Computed values

At the transition-state theory on rev-vdW-DF2//r2SCAN+rVV10 level, the reaction Si-H* + InMe3 → Si-InMe2* + CH4 (ligand exchange on a hydrogen-ended surface) on Si(111):H (one H per top-layer Si) (1.15 nm² supercell) (remark: not checked against measurements) shows a decadic logarithm of the rate of passage over the barrier (s⁻¹ per empty site) starting from gas at 1 Torr and 100 °C of -8.5, a decadic logarithm of the rate of passage over the barrier (s⁻¹ per empty site) starting from gas at 1 Torr and 200 °C of -6.6, a decadic logarithm of the rate of passage over the barrier (s⁻¹ per empty site) starting from gas at 1 Torr and 300 °C of -5.4, a decadic logarithm of the rate of passage over the barrier (s⁻¹ per empty site) starting from gas at 1 Torr and 400 °C of -4.5, a log10(k/s⁻¹) from the adsorbed state at 100 °C of -2.4 and a log10(k/s⁻¹) from the adsorbed state at 200 °C of 0.5.